Formula, System, Theory, Remark, Deformation energy of the surface [eV], Deformation energy of the adsorbate [eV], Interaction energy of the deformed adsorbate and surface [eV], Nonlocal dispersion term of the adsorption energy [eV]
trisilylamine adsorbed on β-Si3N4(0001) with 6.0 OH and 6.0 NH per nm², "non-dissociative adsorption, θ = 0.67 nm⁻²", r2SCAN+rVV10, "the surface is metastable, as it has a lower form", 0.01, 0.08, -0.65, -0.38